Formula & Symmetry & System & Method & Remark & Surface energy [J/m^2] \\
\hline
NbMoSi & Pnma & (001)-oriented surface, t_film = 12.0 Å & r²SCAN+rVV10 & - & 2.8 \\
Ti4NiBi2 & I4/mcm & (100)-oriented surface, t_film = 10.5 Å & HSE06 & doubtful: it includes the strain energy of another functional's geometry & 1.3 \\
Li2BaCaP2 & P-3m1 & (11-20)-oriented surface, t_film = 8.8 Å & PBEsol & - & 0.7 \\
TaH2 & Fm-3m & (111)-oriented surface, t_film = 20.8 Å & r2SCAN & - & 1.0 \\
ZrPdAg & I4mm & (110) surface, 4.9 Å film & HSE06 & doubtful: it includes the strain energy of another functional's geometry & 1.4 \\
BaRu2O6 & Pbam & (100)-oriented surface, t_film = 9.0 Å & mBEEF & doubtful: it includes the strain energy of another functional's geometry & 0.7 \\
CoPt2Ni4 & R3m & (11-20)-oriented surface, t_film = 6.5 Å & r2SCAN & - & 2.1 \\
WRh3 & P6_3/mmc & (10-11)-oriented surface, t_film = 15.9 Å & HSE06 & doubtful: it includes the strain energy of another functional's geometry & 3.1 \\
CaSn2 & R-3m & (11-20)-oriented surface, t_film = 8.8 Å & SevenNet-0 (machine-learned potential) & - & 0.5 \\
La2YNi & P4mm & (110)-oriented surface, t_film = 4.9 Å & PET-OMat-S (machine-learned potential) & - & 0.6 \\
Cs2SeF4Cl2 & I4/m & (101) surface, 11.6 Å film & PBEsol & - & 0.1 \\
Pt2AgGa2 & P4/mbm & (100) surface, 3.7 Å film & r²SCAN+SOC & - & 1.5 \\
Mg4Pt2Ga3 & C2/m & (001)-oriented surface, t_film = 10.9 Å & r²SCAN+D3(BJ)-ATM & - & 1.2 \\
Sc3Co2Zn & P4/mmm & (110)-oriented surface, t_film = 8.7 Å & r2SCAN & - & 1.7 \\
VMo & Pm-3m & (110)-oriented surface, t_film = 8.6 Å & r2SCAN & - & 2.9 \\
MgHgSe2 & Pna21 & (100) surface, 3.7 Å film & PET-MAD-S 1.6+D3(BJ) (machine-learned potential) & - & 0.4 \\
CaZn2Al2 & P4/nmm & (110)-oriented surface, t_film = 6.2 Å & PBEsol & - & 1.1 \\
Ir6Al2B & Fm-3m & (111) surface, 4.5 Å film & rMS-RPBEl & doubtful: it includes the strain energy of another functional's geometry & 2.5 \\
Ag3AsSe4 & Pmn2_1 & (100)-oriented surface, t_film = 15.9 Å & r2SCAN & - & 0.3 \\
Mg2Pd5Al & Pbam & (100)-oriented surface, t_film = 5.4 Å & PBEsol & - & 1.7 \\
γ-SrRh2As2 & - & (100)-oriented surface, t_film = 8.1 Å & r²SCAN+SOC & doubtful: it includes the strain energy of another functional's geometry & 0.9 \\
MnIr2Al4 & R-3m & (0001)-oriented surface, t_film = 13.4 Å & PBEsol & - & 1.8 \\
Ta4Ga2N & Pbam & (100)-oriented surface, t_film = 3.6 Å & r²SCAN+SOC & doubtful: it includes the strain energy of another functional's geometry & 2.6 \\
WAs & I4_1md & (110)-oriented surface, t_film = 4.7 Å & r2SCAN & - & 1.1 \\
Cd2SeTe & Cm & (010)-oriented surface, t_film = 11.1 Å & PBEsol & - & 0.2 \\
Zr2N2O & I4/mmm & (101) surface, 3.8 Å film & HSE06 & - & 1.0 \\
HfSi2C3 & Imm2 & (100)-oriented surface, t_film = 6.4 Å & r2SCAN & - & 2.1 \\
La5CS4 & I4/m & (110)-oriented surface, t_film = 12.9 Å & HSE06 & doubtful: it includes the strain energy of another functional's geometry & 0.8 \\
WTi3Mo2C6 & C2/m & (100) surface, 9.2 Å film & PBEsol & - & 3.3 \\
V7Pt & I4/mmm & (100)-oriented surface, t_film = 8.4 Å & r2SCAN & - & 2.8 \\
Sc7Co2Se2 & Imm2 & (010)-oriented surface, t_film = 13.8 Å & MACE-MPA-0 (machine-learned potential) & - & 1.6 \\
CeNi2As2 & P4/nmm & (100)-oriented surface, t_film = 4.2 Å & PBEsol & - & 1.1 \\